Computed values

Compound, Symmetry, Case, Method, C-S bond distance at the defect in the 64-site cell with one k-point [Å]
diamond cubic Si, Fd-3m, "S on Si's site next to interstitial C, charge +1, Cs symmetry", HSE06 at r2SCAN's lattice, 1.733